Calculated properties

gas-phase oxidative addition of GeH<sub>4</sub> at Rh(C<sub>2</sub>H<sub>4</sub>)<sub>2</sub>(acac) to form RhH(C<sub>2</sub>H<sub>4</sub>)<sub>2</sub>(GeH<sub>3</sub>)(acac), acac: acetylacetonate
functional: ωB97X-D3(BJ)
remark: a species has a lower, rearranged form
charge on the rhodium centre in the product by Hirshfeld partitioning: 0.34 e